bare NiAl (110) substrate, surface Al atom (bonded to 6 Ni and 4 Al, and to Ni of the adsorbate; level with the adsorbate-free surface's top heavy atom) beside reacted Ni(CO)4 (split into C3NiO3 (on Al and Ni) and CO (on Ni)), adsorbed at a surface density of 1.08 × 10¹⁴ per cm²
functional: PBEsol ΔSCF on r2SCAN+rVV10 geometries
remark: its lab check passed, but had no case like this; its calibration, in a metal, may not carry over; other products may be lower
binding energy E_b of the aluminum 2p3/2 level with respect to the Fermi energy after calibration to one experimental line: 72.50 eV

a-In–Ga–Zn–O with cation ratio In:Ga:Zn = 5:1:3, Zn atom (bonded to 4 O; 3.81 Å from the defect) at interstitial H (charge +1; as a hydroxyl; nearest metals Zn at 2.3 Å, Zn at 2.6 Å, In at 2.6 Å, In at 2.6 Å and Ga at 2.8 Å)
functional: LAK on r2SCAN geometries
remark: such values missed their lab check; a learned potential made the glass
⁶⁷Zn quadrupole coupling C_Q (eQV_zz/h): -18.0 MHz

gas-phase ion-pair dissociation e⁻ + IrCl(CO) → Ir(CO)⁺ + Cl⁻ + e⁻
functional: PBE0-D3(BJ)//ωB97X-D3(BJ)
remark: not checked against measurements
E_th (thermochemical, 0 K): 8.55 eV

Sc(CH3)I2(ads) → ScI2(ads) + CH3(ads) on mixed-terminated (Al/Sc) Al3Sc(111)
functional: RPBE//rev-vdW-DF2
E_a from the adsorbed reactant: 0.62 eV

diamond (carbon), Na_C defect, q = +1, S = 2/2, without phonon–carrier scattering, n_def = 1×10²⁰ cm⁻³
functional: r2SCAN + T-matrix and Boltzmann transport
remark: this method missed its lab check on dopants that give free carriers; leaves out scattering by the defect's spin or reorientation; rough, as its spin state depends on the k-points
phonon thermal conductivity at 300 K with the defect's mass mismatch but unchanged force constants: 1290 W m⁻¹ K⁻¹
κ_lat at 300 K with the defect modeled as a pure force-constant perturbation: 575 W m⁻¹ K⁻¹

amorphous Ta2O5 with 4.7 OH per nm², reaction O-H* + MoO2Cl2 → O-MoO2Cl* + HCl at a full inhibitor layer of (dimethylamino)trimethylsilane (bound by SiMe3(NMe2) + H* → SiC3H9* + C2H7N; 3.9 per nm²), 1.27 nm² cell, gas at 10 Pa
functional: transition-state theory on optB88-vdW//r2SCAN+rVV10
remark: not checked against measurements; from a constrained structure, not a true saddle; one patch of a glass that a learned potential made; the constraint may raise the top; the slab has a lower form; the true top may be higher; with estimated vibrations
Arrhenius activation energy for reaction from the adsorbed state (400 °C): 2.58 eV
log k (base 10, k in s⁻¹) for the surface reaction from the adsorbed state at 400 °C: -8.5
log10 of the probability of reaction per gas-surface collision at 400 °C: -22.0

free pair of neutral calcium and titanium atoms, lowest state found, impact parameter b = 0, vs. E_cm
functional: scalar-relativistic MP2
remark: not checked against measurements
closest-approach distance at 10 eV: 1.520 Å
closest-approach distance at 30 eV: 1.239 Å
closest-approach distance at 100 eV: 0.943 Å
closest-approach distance at 300 eV: 0.711 Å
closest-approach distance at 1000 eV: 0.4827 Å
closest-approach distance at 3000 eV: 0.3207 Å

gas-phase reaction Si(CH3)2(N(CH3)2)2 + Si(OH)(CH3)(OSiH3)2 → Si(CH3)(OSiH3)2(OSi(CH3)2(N(CH3)2)) + HN(CH3)2, second reactant: a molecular model of a silanol beside a methyl; surface modeled: a low-k organosilicate
functional: PBE0-D3(BJ)//ωB97X-D3(BJ)
remark: not checked against measurements; part of the path wasn't followed, so the barrier may be higher
enthalpy of the singlet transition state relative to the separated reactants at 298 K: 25.9 kJ/mol

gas-phase dissociative electron attachment e⁻ + RhCp(thf) → Rh(thf) + Cp⁻, thf: tetrahydrofuran
functional: B2GP-PLYP-D3(BJ)//ωB97X-D3(BJ)
remark: not checked against measurements; a ground state's spin is unsure
E_th (thermochemical, 0 K): 1.71 eV

the reaction Ta(HBr)(NH2)Br3* → Ta(NH2)Br3* + HBr* on N-terminated ε-TaN(10-11)
functional: r2SCAN+rVV10//rev-vdW-DF2
remark: the same calculation in rev-vdW-DF2 missed its lab check; no saddle was found on the path
energy of the highest point on the proposed path relative to the adsorbed reactant: 0.10 eV

perovskite SrTiO3 with 6 Sn for Ti in 8 formula units, one quasi-random cell, stress-free, space group P21, pseudocubic axes a ≤ b ≤ c
functional: LDA
remark: the same calculation in r2SCAN+rVV10 missed its lab check; omits the quantum motion that keeps real SrTiO3 non-polar
polar soft-mode frequency ω_SM along a: 116 cm-1
soft-mode frequency ω_s in the b direction: 149 cm-1
c-axis soft-mode frequency: 239 cm-1
fraction of the a-axis ionic permittivity due to the soft mode: 0.13
ratio of the soft-mode dielectric strength to the ionic permittivity along b: 0.14
soft-mode fraction of the ionic dielectric constant along c: 0.15

reaction SiH4* + Cl* → SiH3* + HCl* on Si-terminated Mo3Si(110)
functional: harmonic transition-state theory on optB88-vdW//rev-vdW-DF2
remark: the same calculation in rev-vdW-DF2 missed its lab check on barriers
log10 of the forward rate constant in s⁻¹ at 200 °C, per site at unit coverages: -0.1
log10 of the forward rate constant in s⁻¹ at 300 °C, per site at unit coverages: 2.3
log10 of the forward rate constant in s⁻¹ at 400 °C, per site at unit coverages: 4.0
log10 of the reverse rate constant in s⁻¹ at 300 °C, per site at unit coverages: 10.1

cubic dysprosia, Ta_i defect, under the most favourable growth conditions for the dopant, Δμ_Ta = 0 eV relative to the elemental phase
functional: r2SCAN with HSE06 band edges
remark: a lower state may be missing; an unsure finite-size correction; the guest's 4f shell is frozen; not checked against measurements
formation energy at the VBM for charge state +5: -11.36 eV
formation energy at the VBM for charge state +4: -8.59 eV
formation energy at the VBM for charge state +3: -5.51 eV
midgap formation energy: 2.27 eV

ordered Hf0.5Zr0.5O2 (P-1), Cu_Zr defect, alloy with an ordered atomic arrangement
functional: HSE06
d_NN(Cu–O) at q = +3: 1.77 Å
displacement of Cu from the lattice site in charge state +3: 0.92 Å
d_NN(Cu–O) at q = +2: 1.78 Å
displacement of Cu from the lattice site in charge state +2: 0.72 Å
d_NN(Cu–O) at q = +1: 1.90 Å
displacement of Cu from the lattice site in charge state +1: 0.62 Å

beta-gallium(III) oxide, Ga_i defect, charge +2, spin 1/2, about Cs symmetry, nucleus: O with 3 Ga at 1.82 to 1.84 Å, 1.82 Å from the atom with the most spin
functional: DD-PBE0 on HSE06 geometries
remark: this charge is never the stable one
¹⁷O isotropic hyperfine coupling constant: -86.9 MHz
¹⁷O anisotropic HFCC A_aniso (A∥ = A_iso + 2A_aniso): -8.09 MHz
¹⁷O quadrupolar coupling constant C_Q: 6.13 MHz
spin-up minus spin-down electron count in the atom's Voronoi cell: 0.057 electrons

interfacial C in the Cu(111)/TaN(111) coincidence cell (rocksalt TaN terminated by Ta), Γ = 1/0.72 atoms/nm², 13:9 interface supercell, twisted by 13.9°, TaN lattice strained -2.3% and -2.3%
functional: r2SCAN
remark: not checked against measurements; an idealized interface, with no sites tried inside the TaN; the partner has distorted; the conductor would break within itself first
E_FS^seg, bulk Cu interstitial site to Cu fracture surface (negative if bound): -0.33 eV

paired Al_Zr and V_O at the 180° DW on (100) in o-ZrO2 (Pca2_1), same sign of tetragonal distortion in both domains, no polar-layer offset, defect of charge +1 at fractional coordinates (0, 0, 0) and (0.25, -0.25, 0.25) of the paraelectric parent, 3-coordinated oxygen site, wall area 51 Å² per defect
functional: r2SCAN on r2SCAN+rVV10 geometries
remark: not checked against measurements; the defect partly reverses its neighbours; uncorrected for its images' field, which can attract the wall
magnitude of the defect energy difference between the two domains: 0.195 eV

gas-phase reaction Ru(MeCp)(dmpd) + NH3 → Ru(dmpd)(NH2) + MeCpH, dmpd: 2,4-dimethylpentadienyl
functional: r2SCAN-D4//PBE0-D3(BJ)
remark: not checked against measurements
ΔH_rxn at 298 K: 221.6 kJ/mol

gaseous SiF(NH2)3, name: triaminofluorosilane
functional: binary-encounter-Bethe (BEB) theory on Hartree-Fock orbitals with an ωB97M-V threshold
remark: not checked against measurements
peak total electron-impact ionisation cross-section: 10.8 Å²
E(σ_max) for electron-impact ionization: 86 eV

elementary step CH3OH* → CH2OH* + H* on Br-covered Mo(110) with 6.2 preadsorbed Br atoms per nm², surface cell area 1.12 nm²
functional: r2SCAN+rVV10//rev-vdW-DF2
remark: the same calculation in rev-vdW-DF2 missed its lab check on clean surfaces' barriers
E_a from the adsorbed reactant: 1.04 eV
reverse activation barrier from the separately adsorbed products: 1.11 eV
ΔE_a,app (covered − clean), with gas-phase reference states: 0.36 eV

a-In–Ga–Zn–O with cation ratio In:Ga:Zn = 3:1:2, O atom (bonded to 2 In and 1 Ga; 2.96 Å from the defect) at an O vacancy holding two H (charge +2; as one H on metal and a hydroxyl; the missing O was bonded to 4 In; nearest metals In at 2.0 Å, In at 2.2 Å, In at 2.3 Å, In at 2.5 Å and Ga at 3.5 Å)
functional: r2SCAN
remark: such values missed their lab check; a learned potential made the glass; includes a lasting rearrangement of the glass
oxygen-17 quadrupolar coupling C_Q: 4.54 MHz
asymmetry parameter η of the electric field gradient tensor: 0.20

ordered Sc0.125Al0.875N (Cm), Co_Al defect, alloy with ordered site occupancy, 2a crystallographic site with 4 adjacent nitrogen atoms, 1.91 Å away on average
functional: HSE06
d_NN(Co–N) at q = +1: 1.86 Å
displacement of Co from the lattice site in charge state +1: 0.02 Å
d_NN(Co–N) at q = 0: 1.91 Å
displacement of Co from the lattice site in charge state 0: 0.01 Å
d_NN(Co–N) at q = -1: 2.01 Å
displacement of Co from the lattice site in charge state -1: 0.05 Å

gaseous FeCp(CO), name: carbonyl(cyclopentadienyl)iron
functional: ωB97M-V//ωB97X-D3(BJ)
spin multiplicity of the ground state: 4

rutile magnesium fluoride (P4_2/mnm), P_i defect
functional: r2SCAN with HSE06 band edges
remark: a lower state may be missing; a charge may not be stable; the host's gap may be too narrow
(-/2-) level relative to the valence band maximum: 8.08 eV
(-/2-) level's depth below the conduction band minimum: 1.38 eV

bare W(110) surface, tetrakis(dimethylamido)hafnium adsorbed on a full inhibitor layer of HCOOH (bound by HCOOH → CHO2* + ½ H2; 7.4 per nm²), less one molecule per cell,, 1.48 nm² surface unit cell, gas-phase pressure of 10 Pa
functional: transition-state theory on optB88-vdW//r2SCAN+rVV10
remark: not checked against measurements; a better pose may have been missed; with estimated vibrations
lg θ_eq for molecular adsorption at 250 °C, with no reactions considered: -5.9

Ruddlesden-Popper Sr2TiO4 with 1 Ca for Sr in 4 formula units, stress-free, space group Cm, the ideal Ruddlesden-Popper cell's axes a ≤ b
functional: r2SCAN+rVV10
remark: not checked against measurements
unit-cell edge length a: 3.869 Å
b-axis lattice constant: 3.871 Å
c: 12.466 Å
volume per formula unit: 93.37 Å³
⟨B–X–B⟩ angle (B = octahedral cation, X = bridging anion): 178.5 °
max. cell-angle deviation from 90°: 0.1 °

α-Al2O3 (0001) (hydroxylated, bridging OH: 15.3 nm⁻²), Cl atom (bonded to Zr; accepting an H bond from O; one of 4 alike) of intact adsorbed ZrCl4, adsorbed at a surface density of 0.73 × 10¹⁴ per cm²
functional: PBEsol ΔSCF on r2SCAN+rVV10 geometries
remark: its lab check passed, but had no case like this
Cl 2p3/2 XPS binding energy referred to the vacuum level of the surface before adsorption and calibrated to a single measured peak: 202.16 eV

CoSi2 (cobalt disilicide) (Fm-3m), vacancy-assisted Cu migration, replacing silicon, with a silicon-site vacancy as its partner
functional: PBEsol on r2SCAN geometries
remark: the same calculation in r2SCAN missed its lab check; a structure wasn't relaxed in its final electronic state
diffusion activation energy at constant vacancy concentration: 1.29 eV

gas-phase abstraction Ru(C2H5)Cp(CO)2 + CH3 → Ru(C2H4)Cp(CO)2 + CH4
functional: ωB97X-D3(BJ)
reacting C-H bond length in reactant 1: 1.10 Å
Mayer bond index for the C-H bond that reacts in the first reactant: 0.97
net charge on the Ru atom in reactant 1 by Hirshfeld partitioning: 0.33 e
q_Hirshfeld(C) at the reaction site in the first reactant: -0.14 e

bare Cu(111) surface, reaction Ru(EtCp)2 → C14H17Ru* + H* (by C-H scission; Ru(EtCp)2 = bis(ethylcyclopentadienyl)ruthenium) at a full inhibitor layer of iodoethane (bound by EtI → C2H5* + I*; 2.7 per nm²), less one molecule per cell,, 1.48 nm² supercell
functional: optB88-vdW//r2SCAN+rVV10
remark: not checked against measurements
E(adsorbed products) − E(separated reactants): -0.73 eV

(0001) facet of Ti5Si3, Si/Ti-terminated, with adsorbed OH, surface cell area 1.44 nm²
functional: rev-vdW-DF2
remark: the surface itself rearranges; the program warned about an electronic state
work function at a coverage of 10.4 per nm²: 4.04 eV
average QTAIM (Bader) charge per adsorbate at 10.4 nm⁻²: -0.73 e
work function at a coverage of 14.6 per nm²: 4.29 eV
average QTAIM (Bader) charge per adsorbate at 14.6 nm⁻²: -0.72 e

α-cristobalite SiO2(101) with 4.9 F per nm², etch step (*O)2SiF2 + CHF3(g) → (*O)SiF3 + *OCHF2 (CHF3 breaking the Si-O back bond; once the site has reacted with 1 HF), 1.63 nm² cell
functional: transition-state theory on r2SCAN+rVV10
remark: this method missed its lab check on barriers
log10 of the rate of passage through the TS in s⁻¹ per free site from the gas-phase reactant at 1 Torr and 25 °C: -39.2
log10 of the rate of passage through the TS in s⁻¹ per free site from the gas-phase reactant at 1 Torr and 250 °C: -21.8
log10 of the rate of passage through the TS in s⁻¹ per free site from the gas-phase reactant at 1 Torr and 600 °C: -12.3
log₁₀[k(25 °C)/s⁻¹] for reaction from the adsorbed complex: -32.8
log₁₀[k(250 °C)/s⁻¹] for reaction from the adsorbed complex: -13.8
log₁₀[k(600 °C)/s⁻¹] for reaction from the adsorbed complex: -3.6